Calculations on substitutional La on the Hf site with a paired O vacancy at the 180° domain boundary on the (010) plane in polar Pca2₁ Hf₀.₅Zr₀.₅O₂ (X2^- mode changes sign across the DW, polar layers unshifted (locally Pbca), [001] layered cation ordering, q = +1, pair at (0, 0, 0) and (-0.25, -0.25, -0.25) in the nonpolar reference cell, O_3c site, 1 pair/53 Å² of DW, DW motion by O shifts across the cation plane) with PBEsol on r²SCAN+rVV10 geometries (remark: not checked against measurements) yield a domain-wall propagation barrier in the absence of the defect, at equal wall area of 0.729 eV.

Calculations on a proton forming a bond with one N atom in the 180° (21-30) domain wall of wurtzite-structured GaN (IDB* inversion domain boundary, kinks every 2½ unit cells, wall step by motion of these kinks, defect charge +1, 1 defect per 87 Å² of wall) with LDA on r²SCAN+rVV10 geometries (remark: not checked against measurements) yield a domain-wall propagation barrier in the absence of the defect, at equal wall area of 1.146 eV.

Calculations on V_O at the 180° (100) domain wall in orthorhombic Pca2_1 Hf₀.₅Zr₀.₅O₂ (cations ordered in alternating (001) layers, wall conserving the tetragonal pattern and polar-layer registry, q = +2 defect on a 4-coordinate O site, (0.25, 0.25, 0.25) in the paraelectric parent cell, one per 51 Å² of wall, switching path with O inside its cation tetrahedron throughout) with HSE06 on r²SCAN+rVV10 geometries (remark: not checked against measurements; depends on the cell's width) yield a domain-wall propagation barrier in the absence of the defect, at equal wall area of 0.297 eV.

With r²SCAN+rVV10, we obtain for substitutional nitrogen at the O site in the 180° polarization domain wall lying on (100) in Pca2_1 ZrO₂ (with the tetragonal pattern reversed and the polar layers in register, charge -1, defect at (0.25, 0.75, 0.25) of the non-polar parent's cell, 3-fold O site, one defect per 51 Å² of wall, wall moving with oxygen crossing the cation plane) (remark: not checked against measurements) a domain-wall propagation barrier in the absence of the defect, at equal wall area of 0.077 eV.

With HSE06 on r²SCAN+rVV10 geometries, we obtain for Ca replacing Al at the 180° (10-10) DW in wurtzite-phase AlN (IDB* zigzag wall, q = -1, 185 Å² of wall per defect, wall kept planar as it moves) (remark: not checked against measurements) a domain-wall propagation barrier in the absence of the defect, at equal wall area of 5.947 eV.

With r²SCAN+rVV10, we obtain for a vacant Ga site at the (10-10)-oriented 180° domain wall in w-GaN (IDB* zigzag wall, q = -3, 99 Å² of wall per defect, wall kept planar as it moves) (remark: not checked against measurements) a domain-wall propagation barrier in the absence of the defect, at equal wall area of 3.439 eV.

With r²SCAN on r²SCAN+rVV10 geometries, we obtain for V_O at the 180° (100) domain wall in orthorhombic Pca2_1 HfO₂ (tetragonal order parameter of equal sign on both sides, polar layers in registry, charge q = 0, defect at (0.25, 0.25, 0.25) referred to the nonpolar parent cell, O site (CN 4), 51 Å² of wall per defect, wall moves by O shifting within its tetrahedral cation cage) (remark: not checked against measurements; depends on the cell's width) a domain-wall propagation barrier in the absence of the defect, at equal wall area of 0.321 eV.

Calculations on Si in place of Zn at the 180° domain wall on (21-30) in wurtzite ZnO (an IDB* with a kink every 2½ cells, whose step moves those kinks, charge +2, one defect per 89 Å² of wall) with PBEsol on r²SCAN+rVV10 geometries (remark: not checked against measurements) yield a domain-wall propagation barrier in the absence of the defect, at equal wall area of 0.482 eV.

Calculations on the F_O defect at the (11-20) 180° domain wall in R3c LiNbO₃ (Y domain wall, defect in charge state +1 at fractional (0.25, 0.625, 0.875) of the non-polar rhombohedral parent cell, 82 Å² of wall area per defect) with HSE06 on r²SCAN+rVV10 geometries (remark: not checked against measurements) yield a domain-wall propagation barrier in the absence of the defect, at equal wall area of 0.219 eV.

With r²SCAN on r²SCAN+rVV10 geometries, we obtain for substitutional nitrogen at the O site in the 180° polarization domain wall lying on (110) in Pca2_1 HfO₂ (with the tetragonal pattern reversed and the polar layers in register, charge -1, defect at (0.25, 0.75, 0.25) of the non-polar parent's cell, 3-fold O site, one defect per 73 Å² of wall, wall moving with oxygen crossing the cation plane) (remark: not checked against measurements; depends on the cell's width) a domain-wall propagation barrier in the absence of the defect, at equal wall area of 0.283 eV.

With r²SCAN+rVV10, we obtain for substitutional silicon at the Zr site in the 180° polarization domain wall lying on (100) in Pca2_1 ZrO₂ (with the tetragonal pattern reversed and the polar layers in register, charge 0, defect at (0, 0, 0) of the non-polar parent's cell, one defect per 51 Å² of wall, wall moving with oxygen crossing the cation plane) (remark: not checked against measurements) a domain-wall propagation barrier in the absence of the defect, at equal wall area of 0.077 eV.

Calculations on substitutional Al on the Hf site with a paired O vacancy at the 180° domain boundary on the (110) plane in polar Pca2₁ HfO₂ (with the tetragonal pattern reversed and the polar layers in register, charge +1, defect at (0, 0, 0) and (0.25, -0.25, 0.25) of the non-polar parent's cell, 3-fold O site, one defect per 73 Å² of wall, wall moving with oxygen crossing the cation plane) with LDA on r²SCAN+rVV10 geometries (remark: not checked against measurements; depends on the cell's width) yield a domain-wall propagation barrier in the absence of the defect, at equal wall area of 0.271 eV.